Computed values

We ran revPBE on a (010) slab of monoclinic Cs2AgCuO2 [C2/m, no. 12] (11.8 Å thick film) and found that its electron affinity is 0.79 eV.
In experiments on ZnTe (cubic, F-43m), the electron affinity is 3.5 eV. When the (10-10) surface of wurtzite ZnTe [P63mc] (11.3 Å film) is calculated with RPBE+D3, the electron affinity is 3.44 eV.